Calculated properties

Calculations on Cu1 O1 P1 Th1 (P4/nmm, no. 129) with sX-LDA yield a theoretical electronic band gap of 0.0 eV.

With HSE, we obtain for Br4 K2 Mn1 (I4/mmm, no. 139) (fixed Rb2MnBr4 cell) a theoretical electronic band gap of 3.5 eV.

Calculations on As1 La2 N1 (P4/mmm, no. 123) (ε_[110] = +2.4%, uniaxial) with PBEsol+D3(BJ) yield a theoretical electronic band gap of 0.0 eV.

With HISS, we obtain for C2 N2 Se4 (P21/c, no. 14) a theoretical electronic band gap of 3.2 eV.